First-principles data

amorphous GaZnO_x (Ga/Zn = 1/1), Zn atom (bonded to 4 O; 3.68 Å from the defect) at interstitial H (charge -1; as H on metal; nearest metals Zn at 1.6 Å, Zn at 1.7 Å, Ga at 2.8 Å, Ga at 3.3 Å and Zn at 3.4 Å) by DFT-r2SCAN (remark: such values missed their lab check; a learned potential made the glass; usually not the lowest form at this charge; includes a lasting rearrangement of the glass) => quadrupole coupling C_Q of ⁶⁷Zn 24.4 MHz, field-gradient asymmetry η 0.57
Y_Ru substitutional defect in amorphous Ru₅₀Zr₅₀, mean over sites by RPBE on r²SCAN geometries (remark: not checked against measurements; a learned potential made the glass) => substitution energy (against bulk Y and bulk Ru) 1.42 eV
V_O near the SiO₂/GaN interface on the polar faces of GaN, 3.0 Å into the amorphous SiO2 from interface 1, the Ga face, (0001), of GaN against SiO2, total charge 0, reaction: Si-Si + H2O → Si-OH + H-Si by r²SCAN + transition-state theory with a kT/h prefactor (remark: one path at one site in one model; may include a change elsewhere in the stack; not checked against measurements) => log10 of the zero-point-corrected forward rate per second (at 125 °C) 2.3, log10 of the zero-point-corrected forward rate per second (at 400 °C) 6.8, log10 of the zero-point-corrected reverse rate per second (at 125 °C) -8.8, log10 of the zero-point-corrected reverse rate per second (at 400 °C) 0.3
wurtzite zinc oxide, V_Zn–V_O center, net spin 1 μB at charge +1 and 0 μB at charge 0 by DFT-r2SCAN (remark: one charge would lose its carrier to a band) => mass-weighted displacement ΔQ between the charge states (+1/0) 0.89 amu^½ Å, largest displacement of an atom between the charge states (+1/0) 0.06 Å